Within r2SCAN+rVV10, a neutral P atom on Si's site in H-covered Si(001)-2×1, strained by +1.5% in its plane (2.44 nm² cell) is found to have a mean bond distance from P in the top atomic layer to neighbouring host atoms of 2.34 Å, an avg. P-host bond length (P in atomic layer 2) of 2.34 Å, a mean length of the P atom's bonds to the host (in the third atomic layer (between the dimer rows)) of 2.39 Å, a mean length of the P atom's bonds to the host (in the third atomic layer (under a dimer row)) of 2.32 Å, a mean length of the P atom's bonds to the host (in the fourth atomic layer (between the dimer rows)) of 2.38 Å and a mean length of the P atom's bonds to the host (in the fourth atomic layer (under a dimer row)) of 2.33 Å.